Formula  Functional  Remark  Formation enthalpy [eV/atom]
cubic SrNbO3  PBE  doubtful: it includes the strain energy of another functional's geometry  -2.74